Calculated properties

[r2SCAN ΔSCF on r2SCAN+rVV10 geometries] (3NH₂ + NH₃)/AlN(0001) with one adsorbate on each top-layer Al, F atom (in C4HF5; bonded to C; F-C 1.32 Å; one of 2 alike) of reacted hexafluorobutadiene (split into C4HF5 (with H from the slab, on N) and F (with no bond to the surface)), surface coverage 1.00 nm⁻² (remark: not checked against measurements; the slab has an unscreened polarization field; other products may be lower): EB(F 1s) minus EB of F bonded to C in gaseous C₄F₆ (F–C 1.31 Å) = -2.86 eV, initial-state part of the F 1s shift (relative to F bonded to C in gaseous C4F6, F-C 1.31 Å) = -1.92 eV, final-state (screening) part of the F 1s shift (relative to F bonded to C in gaseous C4F6, F-C 1.31 Å) = -0.94 eV
[rev-vdW-DF2] dissociation of adsorbed SiHF into adsorbed SiH and F on Ir(100) (remark: not checked against measurements): ΔE_rxn (species adsorbed separately) = 0.20 eV
[r2SCAN+rVV10 on rev-vdW-DF2 geometries] pristine GaN(101̄0), ordered monolayer of the phosphonic acid C12H27O3P (R-PO(OH)2 → RPO3H* + H*, R = dodecyl, H* on a surface anion), Γ = 4.06 molecules nm⁻², 2/cell (remark: this kind of calculation missed its lab check; such changes were mostly too negative; protons moved, so the layer isn't quite the equation's product): coating-induced work function change Δφ from the vacuum level shift under flat-band conditions = 0.63 eV
[PBEsol ΔSCF on r2SCAN geometries] 4H-silicon carbide, substitutional Mg impurity at the Si site neighboring a substitutional P impurity at the Si site, 4H polytype, charge -1, on the Si site with 4 C at 1.88 to 1.89 Å, atom: Mg with 4 C at 2.07 to 2.11 Å, part of the defect (remark: such values missed their lab check, which had only other elements; the frozen core may make Mg's shifts 10 to 20% too large): Mg 2p core-level shift with respect to Mg_Si in the -2 charge state = 0.47 eV
[DFT-r2SCAN] a-InZnO (In:Zn = 1:5), O atom (bonded to 1 In and 3 Zn; 3.97 Å from the defect) at interstitial H (charge -1; as a hydroxyl; nearest metals Zn at 2.4 Å, Zn at 2.4 Å, In at 2.6 Å, Zn at 2.7 Å and In at 2.9 Å) (remark: not checked against measurements; a learned potential made the glass; it may ionize in a larger cell; metals trap two of the electrons, and in HSE06 such forms are almost never as stable as charge +1; without the cell's charged background, about 0.2 eV higher per unit of positive charge; with the core hole its sign may differ): initial-state ΔBE(O 1s) vs. the O mean in the defect-free film = 0.04 eV, initial-state chemical shift of the O 1s XPS binding energy from the same atom's defect-free value = 0.09 eV
[harmonic transition-state theory on RPBE//rev-vdW-DF2] reaction Ru(C6H6)(chd)* → Ru(cyclo[CCHCHCHCHCH])(chd)* + H* on Ru(10-15), chd: 1,3-cyclohexadiene (remark: an adsorbate's ring lies on the surface, and has nearly left its metal): log10 k_fwd (s⁻¹) at 200 °C = 11.2, log10 k_fwd (s⁻¹) at 300 °C = 11.6, log10 k_fwd (s⁻¹) at 400 °C = 11.8, log10 of the reverse reaction rate per site in s⁻¹ at unit coverages and 300 °C = -6.0
[LAK on r2SCAN geometries] amorphous InGaZnO₄ generated with a cooling rate of 3 K/ps, Zn atom (bonded to 5 O; 3.29 Å from the defect) at an O vacancy with one H 2.4 Å away (charge -1; as H on metal; the missing O was bonded to 2 Ga and 1 Zn; the metals nearest to the vacant site are Zn at 1.4 Å, Ga at 1.4 Å, Ga at 2.0 Å, Zn at 3.4 Å and Zn at 3.7 Å) (remark: such values missed their lab check; a learned potential made the glass; it may ionize in a larger cell; metals trap two of the electrons, and in HSE06 such forms are almost never as stable as charge +1): ⁶⁷Zn quadrupolar coupling constant C_Q = -33.1 MHz
[harmonic transition-state theory on RPBE//rev-vdW-DF2] the reaction Al(C2H5)3* → Al(C2H5)2* + C2H5* on Al/Ni-terminated NiAl(110) precovered with 2.4 dmap per nm², 1.64 nm² cell, dmap: 1-dimethylamino-2-propoxide (remark: it may split as it lands; the layer has a lower arrangement that the search missed; the saddle has no imaginary mode on a rigid slab; may be too fast, as any rise to the separated fragments isn't counted; the reactant is unbound in this method, so this means little): log10 k_fwd (s⁻¹) at 200 °C = -6.6, log10 k_fwd (s⁻¹) at 300 °C = -3.9, log10 k_fwd (s⁻¹) at 400 °C = -2.0
[RPBE//rev-vdW-DF2] reaction Si3H8* → SiH3SiH2SiH2* + H* on Si-terminated IrSi(011) (axes b < a < c) precovered with 2.5 CH2CHCH2 per nm², A = 1.57 nm² (remark: the saddle has no imaginary mode on a rigid slab; the layer rearranges into a higher form than its reference, and a lower one may exist; the saddle is mainly another motion than the bond's breaking; it binds differently on the clean surface; the clean surface's value is doubtful): difference in gas-referenced transition-state energy between the covered and clean surfaces (covered − clean) = 0.79 eV
[DFT-HSE06] monoclinic hafnium oxide (P2₁/c, no. 14), hafnium–oxygen divacancy, O sublattice position coordinated by 3 Hf atoms, mean separation 2.08 Å, total spin magnetization 1 μB (charge state +1), 0 μB (charge state 0): mass-weighted atomic displacement between the relaxed +1 and 0 charge states = 4.76 amu^½ Å, maximum displacement of any atom between the q = +1 and q = 0 geometries = 0.44 angstrom
[r2SCAN+rVV10] amorphous GeS2, one triplet O2 molecule, at one cell's lowest site, centred 3.28 Å from the nearest atom of the undisturbed glass, closest contact O to Ge 3.02 Å (remark: not checked against measurements; a learned potential made the glass; the search can miss sites where the gas takes an electron or reacts): solution energy E_sol (gas-phase reference, negative = bound) = -0.26 eV, E_sol(with ZPE) − E_sol(without ZPE) = 0.02 eV
[r2SCAN+rVV10] single-layer AgSbP₂Se₆ with the CuInP₂S₆ structure, relaxed from a polar start, dipole pointing down (remark: it has no polar well): lattice constant = 6.614 angstrom
[PBEsol ΔSCF on r2SCAN+rVV10 geometries] rutile SnO₂(110) hydroxylated to 4.7 terminal OH and 4.7 bridging OH per nm², C atom (in C2H6Ga; bonded to 3 H and Ga; one of 2 alike) of the adsorbed product of the step O-H* + GaMe3 → O-GaMe2* + CH4, surface coverage 0.78 nm⁻² (remark: not checked against measurements; the product may have lower forms): ΔBE(C 1s) vs. C bonded to 3 H and Ga in GaMe3(g) = -1.03 eV
[DD-r2SCAN] rutile GeO2 (P42/mnm), vacancy of O, net spin 1 μB at charge +1 and 0 μB at charge 0 (remark: one charge is never the lowest (negative U); such values missed their lab check): reorganization energy in charge state +1, from the optimized geometry of charge state 0 = 1.49 eV, electron–phonon coupling strength (Huang–Rhys factor) in charge state +1, from the geometry of charge state 0 = 36, effective harmonic phonon energy of the q = +1 potential energy curve in the +1/0 configuration coordinate diagram = 36 meV, reorganization energy in charge state 0, from the optimized geometry of charge state +1 = 1.27 eV, electron–phonon coupling strength (Huang–Rhys factor) in charge state 0, from the geometry of charge state +1 = 29, effective harmonic phonon energy of the q = 0 potential energy curve in the +1/0 configuration coordinate diagram = 37 meV
[r2SCAN+rVV10] initially bare Si(111), with adatoms and rest atoms (2×2), after adsorbing 19.5 F per nm², removal of one surface atom as SiF2(g), 1.53 nm² cell (remark: not checked against measurements; a rebuilt layer, which a real surface needn't reach; an upper bound): lowest removal energy found among the sites, with any ligands supplied by the surface = 2.36 eV
[DFT-r2SCAN] germanium, substitutional Pt, at the measured lattice, charge 0, atom: Ge with 1 Pt at 2.38 Å and 3 Ge at 2.43 to 2.44 Å, 2.4 Å from the defect (remark: the ground state's spin is unsure): ground-state q_Bader(Ge) = 0.07 e, defect-induced change in the Bader charge on germanium = 0.07 e
[r2SCAN+rVV10] tetragonal ordered Ga₀.₅Al₀.₅Sb (P4̄m2, no. 115), substitutional Zn impurity at the Al site, chemically ordered alloy: QTAIM charge of the Zn atom with the defect in the -1 charge state = 0.33 e
[r2SCAN + T-matrix and Boltzmann transport] beta-Si3N4 (P63/m), Sr on Si's site, charge -2, Sr relaxed off the site, like an interstitial beside a vacancy, no free-carrier scattering, 1e20 defects/cm³, averaged over directions (remark: this method missed its lab check on dopants that give free carriers; the defect's scattering is probably a little low; this method makes the pure crystal's conductivity far too high): κL (300 K, boundary MFP 20 nm) = 15.0 W m⁻¹ K⁻¹, κL (300 K, boundary MFP 100 nm) = 26.0 W m⁻¹ K⁻¹, κL (300 K, boundary MFP 1000 nm) = 39.9 W m⁻¹ K⁻¹
[DFT-r2SCAN] a-InGaO (In:Ga = 1:1), O atom (bonded to 2 In and 2 Ga at 1.89 to 2.29 Å) (the higher in coupling of 2 such), pristine, quenched model 8 (remark: such values missed their lab check; a learned potential made the glass): ¹⁷O quadrupole coupling constant (C_Q) = 2.78 MHz, electric field gradient asymmetry parameter = 0.73
[optB88-vdW//rev-vdW-DF2] CF₂C(O)CC(CF₂)O* → CF₂C(O)CC(CF)O* + F* on η2-CuAl(001) (Al/Cu-terminated, axis convention b < c < a) (remark: not checked against measurements): ΔE_rxn (species adsorbed separately) = -1.70 eV
[ωB97M-V//ωB97X-D3(BJ)] gas-phase dissociation ScCl2(NHtBu)⁺ (rearranged) → ScCl(NHtBu) + Cl⁺ (remark: not checked against measurements): energy of dissociation at 0 K = 10.04 eV
[DFT-r2SCAN] amorphous 1:2:1 indium-gallium-zinc oxide, 12 O atoms (those within 4 Å of the defect) at interstitial H (charge -1; as H on metal; nearest metals In at 1.7 Å, Ga at 2.5 Å, Ga at 3.1 Å, Ga at 3.1 Å and In at 3.2 Å) (remark: not checked against measurements; a learned potential made the glass; usually not the lowest form at this charge; without the cell's charged background, about 0.2 eV higher per unit of positive charge): average initial-state O 1s BE shift vs. the same atoms in the defect-free cell = -0.16 eV
[HSE06 (relaxed in HSE06)] Cl_O in amorphous In-Ga oxide (In:Ga = 3:1), averaged over sites (remark: a learned potential made the glass; not checked against measurements; some sites trap no further electrons; some of its traps are shallow in r2SCAN, and may ionise in a larger cell): trap depth Ec − Et (+1/-1) = -0.87 eV
[PBE0-D3(BJ) on r2SCAN+rVV10 geometries] amorphous SiO2 of ordinary density, built by bond switching, one HF molecule, at one cell's lowest site, centred 2.63 Å from the nearest atom of the undisturbed glass, closest contact H to O 1.70 Å (remark: not checked against measurements; the glass is a bond-switching model): solution energy E_sol (gas-phase reference, negative = bound) = -0.49 eV